We ran vdW-DF2 on Ni2In3 (P-3m1) and found that its out-of-plane (c-axis) ρλ product is 20.21 10⁻¹⁶ Ω m².

When Ti₂RhPtPb₂ (No. 187) is calculated with OFR2, the V/N is 17.8 Å³/atom.